At the r2SCAN+SOC level, the monoclinic Ta2MoGe2Si4 (001) surface (space group C2) (19.8 Å film) shows a density of states within about 0.2 eV of the Fermi level of 0.464 states/eV per atom. At the SCAN+rVV10 level, the (100) surface of FePt2Ga (space group I4/mmm) (7.8 Å film) shows a density of states within about 0.2 eV of the Fermi level of 0.590 states/eV per atom and a largest spin moment on one atom of 3.336 μB. At the PBEsol level, the tetragonal TbRh2Ge2 (100) surface (space group I4/mmm) (6.1 Å film) shows a density of states within about 0.2 eV of the Fermi level of 1.994 states/eV per atom, a spin polarisation near the Fermi level of -70.77 % and a largest spin moment on one atom of 5.856 μB. According to rev-vdW-DF2, tetragonal YBiSe (space group P4/nmm) (remark: doubtful) has a density of states within about 0.2 eV of the Fermi level of 0.052 states/eV per atom. At the PBEsol level, the rhombohedral TiNbMo4Ru2 (10-10) surface (space group R-3m) (6.4 Å film) shows a density of states within about 0.2 eV of the Fermi level of 1.037 states/eV per atom. According to r2SCAN+SOC, the orthorhombic Ca2PdCuAl4 (010) surface (space group Amm2) (10.4 Å film) has a density of states within about 0.2 eV of the Fermi level of 0.474 states/eV per atom. According to PBEsol, the monoclinic V3W6Cr2 (110) surface (space group C2/m) (12.7 Å film) has a density of states within about 0.2 eV of the Fermi level of 0.686 states/eV per atom. According to vdW-DF3-opt1, MgScRhPd (space group F-43m) has a density of states within about 0.2 eV of the Fermi level of 0.508 states/eV per atom and a mean Fermi velocity of 4.172 10⁵ m/s. According to PBEsol, the trigonal HfPd3Al2 (10-10) surface (space group P-3m1) (7.7 Å film) has a density of states within about 0.2 eV of the Fermi level of 0.558 states/eV per atom. At the HSE06 level, β-WB (space group Cmcm) shows a density of states within about 0.2 eV of the Fermi level of 0.320 states/eV per atom and a mean Fermi velocity of 7.836 10⁵ m/s. According to LDA, a (010) film of TaPd6Cu5 (about 12 Å thick ({110} on the underlying tetragonal axes), with Au for the outermost Cu) has a density of states within about 0.2 eV of the Fermi level of 0.356 states/eV per atom. According to vdW-DF-cx, orthorhombic WSi2C3 (space group Imm2) has a density of states within about 0.2 eV of the Fermi level of 0.450 states/eV per atom. At the r2SCAN level, the monoclinic Ta2NbW2Mo4 (100) surface (space group C2/m) (19.3 Å film) shows a density of states within about 0.2 eV of the Fermi level of 0.592 states/eV per atom. At the r2SCAN level, the tetragonal MgScHfFe (110) surface (space group P4mm) (10.8 Å film) shows a density of states within about 0.2 eV of the Fermi level of 0.607 states/eV per atom. According to HISS, the tetragonal GeP (110) surface (space group I4mm) (5.0 Å film) (remark: doubtful) has a density of states within about 0.2 eV of the Fermi level of 0.331 states/eV per atom. At the HSE06 level, the (100) surface of BaZnBiSb (space group I4/mmm) (9.1 Å film) shows a density of states within about 0.2 eV of the Fermi level of 0.177 states/eV per atom. At the BLYP level, the rhombohedral ZrTiAs2 (11-20) surface (space group R3m) (7.3 Å film) shows a density of states within about 0.2 eV of the Fermi level of 0.628 states/eV per atom. At the HSE06 level, a (100) film of ScNi2B2C (about 8 Å thick (on the ordered crystal's own axes), with Pd for the outermost Ni) shows a density of states within about 0.2 eV of the Fermi level of 0.398 states/eV per atom. At the HISS+SOC level, tetragonal Sc3Rh2Al (space group P4/mmm) (remark: doubtful) shows a density of states within about 0.2 eV of the Fermi level of 0.254 states/eV per atom. At the LDA level, the rhombohedral InTeS2 (11-20) surface (space group R-3m) (7.5 Å film) (remark: doubtful: the k-mesh, or the interpolation on it, may be too coarse) shows a density of states within about 0.2 eV of the Fermi level of 0.320 states/eV per atom. At the r2SCAN level, the hexagonal Mg4IrPtSi2 (11-20) surface (space group P-6m2) (8.4 Å film) shows a density of states within about 0.2 eV of the Fermi level of 0.262 states/eV per atom. At the r2SCAN level, the (110) surface of La2H5 (space group I41/amd) (7.8 Å film) shows a density of states within about 0.2 eV of the Fermi level of 0.219 states/eV per atom. At the HSE06 level, the cubic Ti3In (111) surface (space group Pm-3m) (11.9 Å film) shows a density of states within about 0.2 eV of the Fermi level of 0.957 states/eV per atom. At the r2SCAN+SOC level, Ag3SeF2 (space group Immm) shows a density of states within about 0.2 eV of the Fermi level of 0.254 states/eV per atom.